Computed values

| Formula | Space group | Case | Method | Remark | ΔE_sub [eV] |
|---|---|---|---|---|---|
| VSnS4 | P2/m | Al substituting for Sn, 1 in 4 | LDA | not the ground state; doubtful: it includes the strain energy of another functional's geometry | -1.58 |